monoclinic FeAuSb4 (space group P2_1/c, #14), (010) slab, film 12.8 angstroms in thickness by MS0 (remark: doubtful: it includes the strain energy of another functional's geometry) → γ_surf 0.63 J/m^2